Computed values

VMoSe₂Te₂ (space group P3m1, #156) by r2SCAN+rVV10 -> ΔE_f -0.56 eV/atom
Ni3Au (space group C2/m) by r2SCAN (remark: doubtful: it includes the strain energy of another functional's geometry) -> ΔE_f 0.13 eV/atom
Rh₂PtTi₂Al₂ (space group P2₁/m, #11), superlattice, 2/2 stacking by LDA (remark: doubtful: it includes the strain energy of another functional's geometry) -> ΔE_f -0.80 eV/atom
TiCoPtAl (space group Pmma, #51) by MACE-MPA-0 (machine-learned potential) -> ΔE_f -0.68 eV/atom